DFT results

Compound & Symmetry & Case & Functional & Remark & Result \\
\hline
α-cristobalite SiO2(101) with 4.9 single silanols per nm² & - & reaction O-Mn(EtCp)* + N2H4 → O-Mn(NHNH2)* + EtCpH (co-reactant's ligand exchange; following O-H* + Mn(EtCp)2 → O-Mn(EtCp)* + EtCpH; the grafted Mn is bonded to one O and one OH of the surface), 1.63 nm² cell & transition-state theory on ωB97M-V//r2SCAN+rVV10 & r2SCAN+rVV10 missed its lab check on barriers; the products lie above the transition state & log10[k(300 °C)/s⁻¹], starting from the adsorbed state 2.2; log10[k(400 °C)/s⁻¹], starting from the adsorbed state 3.7 \\
monoclinic HfO2 & P21/c & N on O's site next to interstitial Li, charge -1, spin 1/2, on the O site with 4 Hf at a mean 2.20 Å, about C1 symmetry, nucleus: O with 4 Hf at 2.10 to 2.27 Å, 2.22 Å from the atom with the most spin & DD-PBE0 on HSE06 geometries & this charge is never the stable one; the sign means little, as η is near 1 & ¹⁷O C$_Q$ -0.41 MHz \\